[DFT-r2SCAN] wurtzite ZnO (P63mc), interstitial Li, in its lowest form at each charge (remark: not checked against measurements): lowest principal value of the defect elastic dipole, q = +1, Fermi energy at the valence-band maximum (expansion positive) = 5.2 eV, intermediate principal value of the elastic dipole tensor (positive = expansive) for charge state +1, Fermi level at the VBM = 6.3 eV, largest eigenvalue of the defect force-dipole tensor at charge +1, with the Fermi level at the valence band edge (positive when the defect expands the lattice) = 6.3 eV
[DFT-PBEsol] 4H-silicon carbide (P6₃mc, no. 186), Oᵢ defect, in the lowest-energy configuration along its migration path (remark: a rival form or path lies close; not checked against measurements): minimum principal component of the elastic dipole tensor for q = 0 (positive = expansive) = 2.9 eV, middle principal value of the elastic dipole tensor P_ij at q = 0 (positive = expands the crystal) = 7.7 eV, largest principal value of the elastic dipole tensor in charge state 0 (positive for lattice expansion) = 29.8 eV
[DFT-r2SCAN] IGZO (P2/m, no. 10), Ga_Zn–N_O complex, cations ordered, energetically most favourable configuration at each charge (remark: not checked against measurements): minimum principal component of the elastic dipole tensor for q = 0 (positive = expansive) = -2.1 eV, middle principal value of the elastic dipole tensor P_ij at q = 0 (positive = expands the crystal) = -1.8 eV, largest principal value of the elastic dipole tensor in charge state 0 (positive for lattice expansion) = 1.1 eV
[DFT-HSE06] rutile GeO2 (P42/mnm), N on O's site next to a vacancy of O, in its lowest form at each charge (remark: not checked against measurements): lowest principal value of the defect elastic dipole, q = +1, Fermi energy at the valence-band maximum (expansion positive) = 0.2 eV, intermediate principal value of the elastic dipole tensor (positive = expansive) for charge state +1, Fermi level at the VBM = 7.1 eV, largest eigenvalue of the defect force-dipole tensor at charge +1, with the Fermi level at the valence band edge (positive when the defect expands the lattice) = 11.0 eV
[RPBE] aluminum, Sn_Al–v_Al complex, in the lowest-energy configuration along its migration path (remark: the same calculation in PBEsol missed its lab check): algebraically smallest eigenvalue of P_ij, the elastic dipole tensor (positive if the crystal expands) = 1.6 eV, middle principal value of the elastic dipole tensor P_ij (positive = expands the crystal) = 3.7 eV, P_1 (elastic dipole principal values ordered P_1 ≥ P_2 ≥ P_3, positive for dilatation of the crystal) = 3.8 eV
[DFT-HSE06] alpha-alumina, Brᵢ defect, in the lowest-energy configuration along its migration path (remark: a rival form or path lies close; not checked against measurements): lowest principal value of the defect elastic dipole, q = +1, Fermi energy at the valence-band maximum (expansion positive) = 28.4 eV, intermediate principal value of the elastic dipole tensor (positive = expansive) for charge state +1, Fermi level at the VBM = 44.7 eV, largest eigenvalue of the defect force-dipole tensor at charge +1, with the Fermi level at the valence band edge (positive when the defect expands the lattice) = 51.5 eV
[DFT-r2SCAN] magnesium oxide, Hf_Mg defect, energetically preferred configuration in each charge state (remark: the supercell may bias an open shell's anisotropy; not checked against measurements): lowest principal value of the defect elastic dipole, q = +1, Fermi energy at the valence-band maximum (expansion positive) = 7.0 eV, intermediate principal value of the elastic dipole tensor (positive = expansive) for charge state +1, Fermi level at the VBM = 10.0 eV, largest eigenvalue of the defect force-dipole tensor at charge +1, with the Fermi level at the valence band edge (positive when the defect expands the lattice) = 10.0 eV
[DD-r²SCAN] aluminum nitride, C_N–Li_Al complex, energetically preferred configuration in each charge state (remark: not checked against measurements): lowest principal value of the defect elastic dipole, q = -2, Fermi energy at the valence-band maximum (expansion positive) = -6.2 eV, intermediate principal value of the elastic dipole tensor (positive = expansive) for charge state -2, Fermi level at the VBM = 20.9 eV, largest eigenvalue of the defect force-dipole tensor at charge -2, with the Fermi level at the valence band edge (positive when the defect expands the lattice) = 20.9 eV
[DFT-HSE06] HZO (Pc, no. 7), Al_Zr–C_O complex, ordered phase of the alloy, minimum-energy defect configuration at each q (remark: the pair may not be bound; not checked against measurements): lowest principal value of the defect elastic dipole, q = -3, Fermi energy at the valence-band maximum (expansion positive) = 0.9 eV, intermediate principal value of the elastic dipole tensor (positive = expansive) for charge state -3, Fermi level at the VBM = 10.3 eV, largest eigenvalue of the defect force-dipole tensor at charge -3, with the Fermi level at the valence band edge (positive when the defect expands the lattice) = 19.9 eV
[DFT-r2SCAN] silicon, N_Si–Oᵢ complex, energetically preferred configuration in each charge state: minimum principal component of the elastic dipole tensor for q = 0 (positive = expansive) = -14.8 eV, middle principal value of the elastic dipole tensor P_ij at q = 0 (positive = expands the crystal) = -5.1 eV, largest principal value of the elastic dipole tensor in charge state 0 (positive for lattice expansion) = 6.9 eV
[DFT-r2SCAN] bixbyite indium oxide, Oᵢ defect, energetically preferred configuration in each charge state (remark: not checked against measurements): lowest principal value of the defect elastic dipole, q = +2, Fermi energy at the valence-band maximum (expansion positive) = 7.3 eV, intermediate principal value of the elastic dipole tensor (positive = expansive) for charge state +2, Fermi level at the VBM = 12.1 eV, largest eigenvalue of the defect force-dipole tensor at charge +2, with the Fermi level at the valence band edge (positive when the defect expands the lattice) = 17.1 eV
[DD-r²SCAN] germanium, N_Ge–Oᵢ complex, energetically preferred configuration in each charge state: lowest principal value of the defect elastic dipole, q = -1, Fermi energy at the valence-band maximum (expansion positive) = -13.3 eV, intermediate principal value of the elastic dipole tensor (positive = expansive) for charge state -1, Fermi level at the VBM = -4.4 eV, largest eigenvalue of the defect force-dipole tensor at charge -1, with the Fermi level at the valence band edge (positive when the defect expands the lattice) = 9.3 eV